Simulation summary

| crystal | case | method | remark | B(film)–Ti(electrode) contacts per unit interface area [per nm²] | smallest interatomic separation between film-side B and electrode-side Ti [Å] | mean contact distance between the film's boron and the electrode's titanium atoms [Å] |
|---|---|---|---|---|---|---|
| short-circuited Ti(0001)/wurtzite Al₀.₈₆B₀.₁₄N(0001)/Ti(0001) capacitor | 8 cation planes thick, ordered alloy with zigzag chains of the rarer cation, hcp Ti strained to fit the film, single domain, at the interface that the polarization points away from | r2SCAN+rVV10 | not checked against measurements; an electrode reconstructed; an interface reacted | 1.8 | 2.69 | 2.69 |